According to LAK, Lu₃ScC₂Cl₄ [Pm] (remark: doubtful: it includes the strain energy of another functional's geometry) has a mixing enthalpy with respect to R3̄m Lu₂CCl₂ and R3̄m Sc₂CCl₂ of 5.100 meV per atom.